DFT results

When LaHg<sub>2</sub>Bi (space group Fm-3m) is calculated with DFT (PBEsol), the atomic volume is 26.8 Å3/atom. We ran r2SCAN meta-GGA on Zr<sub>2</sub>SiN (space group P6<sub>3</sub>/mmc) and found that its atomic volume is 15.5 Å3/atom.